Compound, Symmetry, System, Method, Surface energy σ [J/m^2]
zinc-blende CdTe, F-43m, "(110) surface, 9.3 Å film", PET-MAD-S 1.6 (machine-learned potential), 0.28
Au3CuIn2, No. 99, "(110) facet, 5.0 Å thick film", SevenNet-0 (machine-learned potential), 0.34